[DFT-r2SCAN] La2CuZn (P4/mmm): colour CIELAB (L*) = 81, colour CIELAB (a*) = -2, colour CIELAB (b*) = 3, colour CIELAB (C*) = 3
[DFT-r2SCAN] double perovskite NaLa2IrO6: mean Bader basin volume (Na) = 7.0 Å³, mean Bader basin volume (La) = 18.2 Å³, mean Bader basin volume (Ir) = 11.1 Å³, mean Bader basin volume (O) = 13.2 Å³
[DFT-r2SCAN] Sr3CuTa2O9 (C2/m): electron mass (along b) = 3.4 m_e, electron mass (at 24° from [10−1]) = 3.8 m_e, electron mass (at 5° from [101]) = 14 m_e
[DFT-r2SCAN] TiMnSi (P-62m): mean spins with what they induce (Mn) = 2.46 μB
[DFT-r2SCAN] ScMgIn (P3m1): colour CIELAB (L*) = 79, colour CIELAB (a*) = -2, colour CIELAB (b*) = 1, colour CIELAB (C*) = 2
[r²SCAN+U] Rb2NaCrOF5 (Fmm2): formation energy = -2.86 eV/atom
[DFT-r2SCAN] Cu4PdS4 (I-42m): permittivity at 633 nm (ε1) = -4.1, permittivity at 633 nm (ε2) = 3.6
[DFT-r2SCAN] Mn2Pd5In (Pbam): volume = 15.5 Å³/atom
[r²SCAN+rVV10] AlH5C6OCl2 (P-1): energy above hull = 161 meV/atom, cohesive energy = 5.04 eV/atom, density = 1.68 g/cm³
[DFT-r2SCAN] NaGaW2O8 (P2/c): mean Bader basin volume (Na) = 8.1 Å³, mean Bader basin volume (Ga) = 7.1 Å³, mean Bader basin volume (W) = 9.0 Å³, mean Bader basin volume (O) = 13.2 Å³
[DFT-r2SCAN] Au8InGa2 (C2/m): colour CIELAB (L*) = 88, colour CIELAB (a*) = 0.00, colour CIELAB (b*) = 2, colour CIELAB (C*) = 2
[r²SCAN+rVV10] ordered ZnI0.5Br1.5 (Pmm2): formation energy = -0.92 eV/atom
[DFT-r2SCAN] Ta3V3Rh2 (R32): states at the Fermi level = 0.47 per eV per atom
[DFT-r2SCAN] TaNb14W (Cmmm): interband ε2 (0.5 eV) = 35, interband ε2 (0.75 eV) = 12, interband ε2 (1 eV) = 8.7, interband ε2 (1.25 eV) = 11, interband ε2 (1.5 eV) = 14, interband ε2 (2 eV) = 19
[r²SCAN+rVV10] Y5InTe4 (I4/m): states at the Fermi level per eV per atom of its element (Y 4d) = 0.58, states at the Fermi level per eV per atom of its element (In 5s) = 0.005, states at the Fermi level per eV per atom of its element (In 5p) = 0.23, states at the Fermi level per eV per atom of its element (Te 5s) = 0.004, states at the Fermi level per eV per atom of its element (Te 5p) = 0.066
[DFT-r2SCAN] cubic perovskite LiEuH3: interband ε2 (3 eV) = 1.5, interband ε2 (5 eV) = 5.5
[DFT-r2SCAN] Cr3MnAl2 (P4mm): resistivity times mean free path along worst axis = 57.5 ×10⁻¹⁶ Ω m², spin polarisation of current = 43 %
[DFT-r2SCAN] Sr2Ag4Zn3 (Fmmm): formation energy = -0.17 eV/atom
[DFT-r2SCAN] TlInGeF6 (P3m1): electron density of states mass = 0.87 m_e, effective density of conduction states at 300 K = 2.1e+19 per cm³, distance to the next conduction band = 1.60 eV, hole mass = 3.1 m_e, hole density of states mass = 6.2 m_e, effective density of valence states at 300 K = 3.9e+20 per cm³
[r²SCAN with spin–orbit coupling] Mg3V2O8 (R-3m): r2SCAN gap with the coupling = 3.72 eV; vs observed: Mg3V2O8 (Cmce): optical gap = 3.85 eV (fundamental absorption boundary, optical absorption)
[DFT-r2SCAN] CrB-type yttrium monosilicide (Cmcm): mean Bader basin volume (Y) = 16.8 Å³, mean Bader basin volume (Si) = 26.7 Å³
[DFT-r2SCAN] La3Rh2Zn4 (C2/m): unscreened plasma energy of free electrons = 3.67 eV, least unscreened plasma energy over polarisations = 3.08 eV, lowest plasmon = 11.77 eV, plasmonic quality −ε1/ε2 at 633 nm = 0.28, sunlight absorbed by an opaque piece = 37 %, daylight through a 10 nm film = 28 %
[DFT-r2SCAN] ZrZnIn (P6_3/mmc): nearest neighbours (Zn–In) = 2.62 Å, nearest neighbours (Zr–Zn) = 3.09 Å
[r²SCAN+rVV10] CsAuPaS3 (Cmcm): net magnetic moment = 0.00 μB/atom
[DFT-r2SCAN] SrAgZn (Pnma): field gradient Vzz (Zn) = 1.86 ×10²¹ V/m², field gradient's asymmetry (Zn) = 0.48, quadrupole coupling size (Zn) = 5.50 MHz, highest NQR line (Zn) = 1.58 MHz
[DFT-r2SCAN] BaNiCuAs2 (I-4m2): interband ε2 (0.5 eV) = 46, interband ε2 (0.75 eV) = 36, interband ε2 (1 eV) = 16, interband ε2 (1.25 eV) = 9.8, interband ε2 (1.5 eV) = 5.4, interband ε2 (2 eV) = 6.4
[DFT-r2SCAN] Y2Ir3Ge4 (Cmce): nearest neighbours (Ir–Ge) = 2.49 Å, nearest neighbours (Y–Ge) = 2.99 Å
[DFT-r2SCAN] Y3Au4Si4 (Immm): calculated band gap = 0.00 eV
[DFT-r2SCAN] Pd6Cu5Te (Immm): electrons per atom (filled shells, Pd 4d) = 9.4, band centre from the Fermi level (filled shells, Pd 4d) = -2.98 eV, electrons per atom (filled shells, Cu 3d) = 9.8, band centre from the Fermi level (filled shells, Cu 3d) = -2.26 eV, electrons per atom (filled shells, Te 5s) = 1.7, band centre from the Fermi level (filled shells, Te 5s) = -12.83 eV
[r²SCAN+rVV10] C14H20CoSi2 (P2_1): field gradient Vzz (Co) = -13.6 ×10²¹ V/m², field gradient's asymmetry (Co) = 0.66, quadrupole coupling size (Co) = 138 MHz, highest NQR line (Co) = 28.2 MHz
[r²SCAN+rVV10] NaTe6 (C2/c): mean Bader basin volume (Na) = 11.4 Å³, mean Bader basin volume (Te) = 36.9 Å³
[DFT-r2SCAN] CuSn4 (P4/mmm): resistivity times mean free path along worst axis = 8.60 ×10⁻¹⁶ Ω m²